DFT results

| Crystal | Space group | Functional | Result |
|---|---|---|---|
| SnMgTm | I4/mmm | r2SCAN | spectral width of the hyperbolic region 0.00 eV; chroma C* 4; CIELAB lightness 74; redness (a*) -4; b* component in CIE L*a*b* color space 2; smallest eigenvalue of the plasma frequency tensor 2.25 eV |
| NbCuGe | P4/nmm | r2SCAN | spectral width of the hyperbolic region 0.00 eV; chroma C* 2; CIELAB lightness 76; redness (a*) 2; b* component in CIE L*a*b* color space -1; smallest eigenvalue of the plasma frequency tensor 2.47 eV |
| Al3AgY2 | Cm | r2SCAN | spectral width of the hyperbolic region 0.00 eV; chroma C* 5; CIELAB lightness 75; redness (a*) 4; b* component in CIE L*a*b* color space -1; smallest eigenvalue of the plasma frequency tensor 2.99 eV |
| C49 titanium disilicide | Cmcm | r2SCAN | spectral width of the hyperbolic region 0.00 eV; chroma C* 1; CIELAB lightness 77; redness (a*) 1; b* component in CIE L*a*b* color space 1; smallest eigenvalue of the plasma frequency tensor 2.29 eV |
| HfSeI | P42/mmc | r2SCAN | spectral width of the hyperbolic region 1.09 eV; chroma C* 6; CIELAB lightness 60; redness (a*) -2; b* component in CIE L*a*b* color space -6; smallest eigenvalue of the plasma frequency tensor 1.10 eV |
| V5Ge | Cmmm | r2SCAN | spectral width of the hyperbolic region 0.00 eV; chroma C* 3; CIELAB lightness 77; redness (a*) 2; b* component in CIE L*a*b* color space -1; smallest eigenvalue of the plasma frequency tensor 2.60 eV |
| tsumoite (bismuth monotelluride) | - | r2SCAN | spectral width of the hyperbolic region 0.00 eV; chroma C* 2; CIELAB lightness 89; redness (a*) -2; b* component in CIE L*a*b* color space -2; α_sol (flat surface) 33 % |
| Zr4AlN3 | P63/mmc | r2SCAN | spectral width of the hyperbolic region 0.00 eV; chroma C* 9; CIELAB lightness 85; redness (a*) -6; b* component in CIE L*a*b* color space 7; smallest eigenvalue of the plasma frequency tensor 2.53 eV |
| HoCo2Si2 | I4/mmm | r2SCAN+rVV10 | spectral width of the hyperbolic region 0.00 eV; chroma C* 6; CIELAB lightness 72; redness (a*) 5; b* component in CIE L*a*b* color space 4; smallest eigenvalue of the plasma frequency tensor 3.49 eV |
| Ti4NiC2 | Cmcm | r2SCAN | spectral width of the hyperbolic region 0.00 eV; chroma C* 3; CIELAB lightness 72; redness (a*) 1; b* component in CIE L*a*b* color space -3; smallest eigenvalue of the plasma frequency tensor 1.59 eV |
| D03 triiron silicide | - | r2SCAN | spectral width of the hyperbolic region 0.00 eV; chroma C* 8; CIELAB lightness 83.8; redness (a*) -3; b* component in CIE L*a*b* color space 7; smallest eigenvalue of the plasma frequency tensor 6.29 eV |
| TaW4 | I4/m | r2SCAN | spectral width of the hyperbolic region 0.00 eV; chroma C* 4; CIELAB lightness 78.6; redness (a*) 2; b* component in CIE L*a*b* color space 3; smallest eigenvalue of the plasma frequency tensor 6.69 eV |
| Ni5ErH6 | P3m1 | r2SCAN | spectral width of the hyperbolic region 0.00 eV; chroma C* 13; CIELAB lightness 69; redness (a*) 9; b* component in CIE L*a*b* color space 9; smallest eigenvalue of the plasma frequency tensor 2.68 eV |
| Pd32Ga3Te9 | R3 | r2SCAN | spectral width of the hyperbolic region 0.00 eV; chroma C* 6; CIELAB lightness 78; redness (a*) 1; b* component in CIE L*a*b* color space 6; smallest eigenvalue of the plasma frequency tensor 1.23 eV |
| SrNiAs2 | Cmcm | r2SCAN+rVV10 | spectral width of the hyperbolic region 0.00 eV; chroma C* 8; CIELAB lightness 73; redness (a*) 2; b* component in CIE L*a*b* color space 8; smallest eigenvalue of the plasma frequency tensor 2.29 eV |
| full-Heusler MnRh2Ge | - | r2SCAN | spectral width of the hyperbolic region 0.00 eV; chroma C* 3; CIELAB lightness 73; redness (a*) 0.00; b* component in CIE L*a*b* color space 3; smallest eigenvalue of the plasma frequency tensor 4.72 eV |